{"compound": "Ti₅Al₂C₃ MAX phase", "system": "dilute H impurity", "method": "DFT (r2SCAN)", "heat of solution of H on C's site [eV]": -0.03, "heat of solution of H on C's site at saturation [eV]": 0.87, "change of volume by one atom of H on C's site [Å³]": -2.2}